Computed values

Task: estimate the HSE06 ΔSCF on r2SCAN+rVV10 geometries result for an O atom (in C6H18N3O3Zr; bonded to H and O; accepting an H bond from O, donating an H bond to O) of the adsorbed product of the step O-Zr(NMe2)3* + O3 → O-Zr(NMe2)2(NMeCH2-OOOH)* (earlier: Zr(NMe2)4 binds at O-H and loses NMe2 as HNMe2) on hydroxylated monoclinic ZrO2(-111) surface (4.5 bridging OH/nm²) (coverage 0.75 per nm²) (remark: its lab check passed, but had no case like this; the product may have lower forms; less sure, as electrons probably drifted into a level that the hole pulls down).
Answer: O 1s binding energy (referenced to the vacuum level of the adsorbate-free surface, calibrated to one measured line) 538.96 eV and O 1s core-level shift with respect to the substrate line 4.33 eV